Computed values

Crystal  Space group  Functional  Result
CaAu2Sb  #225  DFT-r2SCAN  NN Au–Sb separation 3.05 Å; NN Ca–Au separation 3.05 Å
KDy2Cl7  #14  r2SCAN+rVV10  NN Dy–Cl separation 2.66 Å; NN K–Cl separation 3.12 Å
Ba2Mg3AlGe4  #115  DFT-r2SCAN  NN Mg–Ge separation 2.71 Å; NN Al–Ge separation 2.74 Å; NN Ba–Ge separation 3.56 Å
Y4ZnBi  #216  DFT-r2SCAN  NN Y–Zn separation 3.00 Å; NN Y–Bi separation 3.09 Å
CaBiTaO6  #163  DFT-r2SCAN  NN Ta–O separation 2.00 Å; NN Bi–O separation 2.10 Å; NN Ca–O separation 2.42 Å
HgCo2Cl6  C2/c  r2SCAN+U+rVV10  NN Co–Cl separation 2.26 Å; NN Hg–Cl separation 2.51 Å
Ca2PtP  #38  DFT-r2SCAN  NN Pt–P separation 2.40 Å; NN Ca–P separation 2.90 Å; NN Ca–Pt separation 2.91 Å
BiOF  Pbcm  DFT-r2SCAN  NN Bi–O separation 2.25 Å; NN Bi–F separation 2.50 Å
MgAu3Zn2  Cmmm  DFT-r2SCAN  NN Au–Zn separation 2.68 Å; NN Mg–Au separation 2.78 Å
C2H4ONF  P-1  r2SCAN+rVV10  NN H–N separation 1.01 Å; NN C–H separation 1.09 Å; NN C–O separation 1.25 Å; NN C–F separation 1.40 Å
Rb5ThF9  #36  DFT-r2SCAN  NN Th–F separation 2.31 Å; NN Rb–F separation 2.73 Å
full-Heusler ScAu2Al  -  DFT-r2SCAN  NN Au–Al separation 2.84 Å; NN Sc–Au separation 2.84 Å
Ca3YIn4  #123  DFT-r2SCAN  NN Y–In separation 3.26 Å; NN Ca–In separation 3.31 Å
NiSbAsO6  #163  r2SCAN+U  NN As–O separation 1.84 Å; NN Sb–O separation 1.98 Å; NN Ni–O separation 2.13 Å
Y2PtCu3Ga4  #115  DFT-r2SCAN  NN Cu–Ga separation 2.36 Å; NN Pt–Ga separation 2.48 Å; NN Y–Cu separation 3.13 Å
C30H30Dy2N2O16  #2  r2SCAN+rVV10  NN H–O separation 0.98 Å; NN H–C separation 1.08 Å; NN C–O separation 1.25 Å; NN N–C separation 1.32 Å; C–C nearest-neighbor distance 1.38 Å; NN Dy–O separation 2.32 Å
Na2PaSnSe4  #10  r2SCAN+rVV10  NN Pa–Se separation 2.82 Å; NN Sn–Se separation 2.97 Å; NN Na–Se separation 2.99 Å
MgSO4·5H2O  P-1  r2SCAN+rVV10  NN H–O separation 0.97 Å; NN S–O separation 1.47 Å; NN Mg–O separation 2.03 Å
NbFeRh2  #123  DFT-r2SCAN  NN Fe–Rh separation 2.70 Å; NN Nb–Rh separation 2.70 Å
K2AuTlO  #11  r2SCAN+rVV10  NN Tl–O separation 2.17 Å; NN K–O separation 2.57 Å; NN Au–Tl separation 2.92 Å
Y6Co2Sb  #71  DFT-r2SCAN  Co–Co nearest-neighbor distance 2.21 Å; NN Y–Co separation 2.72 Å; NN Y–Sb separation 3.10 Å
Ag13Zn3  Amm2  DFT-r2SCAN  NN Ag–Zn separation 2.79 Å; Ag–Ag nearest-neighbor distance 2.81 Å
Fe2Mo3O12  #2  r2SCAN+U  NN Mo–O separation 1.67 Å; NN Fe–O separation 1.93 Å
PuFe2GeC  #63  DFT-r2SCAN  NN Fe–C separation 1.85 Å; NN Fe–Ge separation 2.43 Å; NN Pu–C separation 2.60 Å